First-principles data

Q: What does mBEEF give for RbTlIn2I3Cl (space group No. 6) (remark: doubtful: the cell and its end members may not have kept one structure)?
A: The mixing enthalpy with respect to P2/m RbTlIn2I4 and P2/m RbTlIn2Cl4 is 11.80 meV atom⁻¹.

Q: What does r2SCAN give for RbTlIn2I2Cl2 (space group P2/m) (remark: doubtful: the cell and its end members may not have kept one structure)?
A: The mixing enthalpy with respect to P2/m RbTlIn2I4 and P2/m RbTlIn2Cl4 is 58.38 meV atom⁻¹.